DFT results

r2SCAN meta-GGA predicts that AgAu2Al (space group Cm) has a mean distance from the Ag site to its 13 nearest neighbours of 2.951 Å.